Crystal & System & Functional & Remark & ΔFel relative to AbA BcB stacking (nh = 3×10¹³ cm⁻²) [meV per unit cell] & ΔFel relative to AbA BcB stacking (nh = 1×10¹³ cm⁻²) [meV per unit cell] & ΔFel relative to AbA BcB stacking (nh = 0.3×10¹³ cm⁻²) [meV per unit cell] & Electronic free energy relative to AbA BcB stacking with no carriers [meV per unit cell] & Electronic free energy relative to AbA BcB stacking at an electron density of 0.3×10¹³ cm⁻² [meV per unit cell] & Electronic free energy relative to AbA BcB stacking at an electron density of 1×10¹³ cm⁻² [meV per unit cell] \\
\hline
bilayer of MoSSe (S-Mo-Se from the bottom) on MoSSe (Se-Mo-S from the bottom) midway between AbA BcB and AbA CaC stacking & registry given bottom first, anions in caps, symmetric dual-gate FET doping, electronic T = 300 K, frozen ions & DFT-LDA & not checked against measurements & 23.52 & 22.15 & 21.56 & 21.29 & 21.32 & 21.37 \\